Simulation summary

Formula; Case; Method; Remark; Result
reaction Ru(PhEt)(chd)* → Ru(cyclo[CH2CHCHCHCHCH])(PhEt)* + H* on Ru(0001) precovered with 5.0 O per nm²; 1.59 nm² cell, PhEt: ethylbenzene, chd: 1,3-cyclohexadiene; harmonic transition-state theory on optB88-vdW//rev-vdW-DF2; "the same calculation in rev-vdW-DF2 missed its lab check on clean surfaces' barriers; may be too fast, as any rise to the separated fragments isn't counted"; "log10 of the forward rate constant in s⁻¹ at 200 °C 0.2; log10 of the forward rate constant in s⁻¹ at 300 °C 2.5; log10 of the forward rate constant in s⁻¹ at 400 °C 4.1"
the reaction NH3* → NH2* + H* on Mo(110) precovered with 7.1 F per nm²; 1.12 nm² cell; harmonic transition-state theory on rev-vdW-DF2; "this method missed its lab check on clean surfaces' barriers; the barrier may be too high, as the path starts above the reactants' lowest state; the layer rearranges into a higher form than its reference, and a lower one may exist"; "log10 of the forward rate constant in s⁻¹ at 200 °C 4.3; log10 of the forward rate constant in s⁻¹ at 300 °C 5.8; log10 of the forward rate constant in s⁻¹ at 400 °C 6.9; log10 of the backward rate constant in site⁻¹ s⁻¹ at 300 °C and unit coverages 2.1"